DFT results

compound; functional; result
insertion of SiH2 into the H3Si–SiH2CH3 bond; ωB97M-V (PySCF, def2-TZVPD); "E(TS) − E(separated reactants) for insertion 1.25 kJ mol⁻¹; reaction energy ΔE -221.17 kJ mol⁻¹; singlet-triplet energy gap ΔE_ST of the attacker 102.63 kJ mol⁻¹"
Li hopping along Si²⁺-O-Si⁴⁺ at a Si(001)/SiO2 interface, model A (across 15: Si-O-Si 142°); PET-MAD (a learned potential); "E_form vs. the atom in crystalline Si -0.0677 eV; activation energy for migration 0 eV"
In for Ge in the film (site 1, with 3 Ge and 1 Si as neighbours) at a contact of amorphous Ti0.50(Si,Ge)0.50 on Si0.5Ge0.5, sample 17; PET-MAD (a learned potential, unrelaxed); energy change on segregation from the bulk -0.57 eV
O_ads on Os/Pt(111) capped with one monolayer of Rh; HSE06 (our DFT code); "E_ad of O at 1/4 ML coverage -1.85 eV; differential adsorption energy of oxygen on going from 1/4 to 1/2 monolayer -0.824 eV; differential O chemisorption energy (1/2 → 1 ML) -0.467 eV; Δφ(θ = 1/4 ML) 1.5 eV"
O-covered Pt(111) under a strain of +2%; the mean of r2SCAN and BEEF-vdW; "E_ad of O at 1/4 ML coverage -1.26 eV; differential adsorption energy of oxygen on going from 1/4 to 1/2 monolayer -0.796 eV; differential O chemisorption energy (1/2 → 1 ML) 0.249 eV; Δφ(θ = 1/4 ML) 0.16 eV; perpendicular stretch frequency ν_⊥ of O adatoms at 1/4 ML 434 cm⁻¹; energy change on swapping the surface and subsurface layers under oxygen 0.00 eV/atom"
oxygen adsorbed on W(110) after dosing 1000 L O2 at 350 K; kinetic Monte Carlo on r2SCAN (VASP); coverage of adsorbed oxygen 1 ML
In substituting for Si in plane 2 (site 1, 4 Si neighbors) at the a-Ti0.50Si0.50/Si interface, sample 12; r2SCAN (VASP, relaxed); "energy change on segregation from the bulk -0.735 eV; electron barrier height shift 0.0611 eV; ΔV (doped − undoped) -1.74 Å³"
O-covered Pd(111) under a strain of -4%; the mean of r2SCAN and BEEF-vdW; "E_ad of O at 1/4 ML coverage -1.09 eV; Δφ(θ = 1/4 ML) 0.56 eV; energy change on swapping the surface and subsurface layers under oxygen 0.00 eV/atom"